Crystal & System & Method & Remark & Result & measured \\
\hline
ErSi on diamond(111) & - & r2SCAN with HSE06 band edges & this method failed its lab check; 4f levels left out & n-type Schottky barrier height 4.08 eV; p-type Schottky barrier height 1.21 eV & - \\
TiAl (101) in contact with K-terminated cubic perovskite-type KMgF$_3$ (001) & - & r2SCAN+rVV10 & the interface didn't stay intact & interfacial separation 2.39 Å & - \\
Pm-3n V3Sb(111) on Fd-3m Ge(111) & - & r2SCAN+rVV10 & - & shortest distance across the interface 2.49 Å; interface dipole barrier -1.32 eV & - \\
interface between Zr$_{0.7}$Ti$_{0.3}$O$_{1.45}$N$_{0.36}$ and 4H-SiC & - & r2SCAN meta-GGA & a learned potential made the glass & ρ (insulator) 4.899 g cm⁻³; optical dielectric constant of the insulator 5.354 & - \\
Ni/diamond (001) metal-semiconductor junction & - & r2SCAN with HSE06 band edges & this method failed its lab check & n-type Schottky barrier height 4.44 eV; p-type Schottky barrier height 0.86 eV & Ni on C (diamond): Schottky barrier for electrons = 4.3 eV (film, (111) face, P-doped, oxygen-terminated surface, approximate, same for other metals), Schottky barrier for holes = 0.58 eV ((001) face, hydrogen-terminated surface, I-V) \\
AlAs (110) [F-43m] deposited on AlInAs$_2$ (100) [P-4m2] [zincblende (110)], lattice match 3 & - & r2SCAN+rVV10 with dielectric-dependent hybrid r2SCAN band edges & this method missed its lab check & valence band lineup (AlAs measured from AlInAs$_2$) -0.49 eV; conduction band lineup (AlAs measured from AlInAs$_2$) 0.15 eV & - \\
film of Ca$_4$Sb$_2$O (001) [I4/mmm] on MgGeP$_2$ (110) [I-42d] & - & r2SCAN+rVV10 & - & ideal work of separation 0.65 J m⁻²; shortest distance across the interface 2.58 Å; interface dipole barrier -0.99 eV & - \\
Er$_2$Pt/InGaAs$_2$ (001) metal-semiconductor junction & - & r2SCAN meta-GGA & - & interfacial energy γ -1.89 J m⁻² & - \\
I-42m Cu2CdGeSe4(001) on F-43m CdS(100) & - & r2SCAN+rVV10 & - & ideal work of separation 1.05 J m⁻²; shortest distance across the interface 2.26 Å; interface dipole barrier -0.29 eV & - \\
AgScSe$_2$ (10-12) [P-3m1] deposited on ZnF$_2$ (100) [P4$_2$/mnm] & - & r2SCAN+rVV10 with HSE06 band edges & - & valence band lineup (AgScSe$_2$ measured from ZnF$_2$) 4.35 eV; conduction band lineup (AgScSe$_2$ measured from ZnF$_2$) -0.45 eV & - \\
P_Si substitutional impurity at the PtSi(110)∥Si(111) interface & 1.3×10¹⁴ per cm² & r2SCAN meta-GGA & an idealized interface; this method failed its lab check & total energy with the impurity replacing Si in the interior of Si minus that with it at the main interface site 0.53 eV; E(Si site, 6th atomic layer of Si) − E(main interface site) 0.46 eV; E(Si site, 3rd atomic layer of Si) − E(main interface site) 0.28 eV; E(Si site, 2nd atomic layer of Si) − E(main interface site) 0.07 eV; energy of the substitutional solute in the first atomic layer on the Si side, relative to the primary interface site 0.00 eV; interstitial site energy at the interface, referenced to the main interface site -0.04 eV & - \\
film of Hf$_3$Al$_3$C$_5$ (0001) [P6$_3$/mmc] on RbMnF$_3$ (111) [Pm-3m] & - & r2SCAN+rVV10 & this method failed a lab check: work of separation & ideal work of separation 1.58 J m⁻² & - \\
CdSiAs$_2$ (101) [I-42d] deposited on CuInSe$_2$ (101) [I-42d] & - & r2SCAN+rVV10 & this method missed its lab check & valence band lineup (CdSiAs$_2$ measured from CuInSe$_2$) 0.04 eV; conduction band lineup (CdSiAs$_2$ measured from CuInSe$_2$) 1.14 eV & - \\
crystalline Ti$_3$NbC$_4$/HfO$_2$ & - & r2SCAN with HSE06 band edges & a learned potential made the glass; doubtful & p-type Schottky barrier height 3.508 eV & - \\
monolayer PtTe2 on ZrSiS & - & r2SCAN+rVV10 & - & work of separation without relaxation 0.332 J m⁻²; interfacial spacing 3.187 Å; work function Φ of the contact 4.787 eV; E$_{vac}$(with sheet) − E$_{vac}$(without sheet) -0.003 eV & - \\
film of Ta$_3$B$_2$ (100) [P4/mbm] on Sb$_2$Se$_3$ (100) [Pnma] & - & r2SCAN+rVV10 & this method failed a lab check: work of separation & ideal work of separation 2.72 J m⁻² & - \\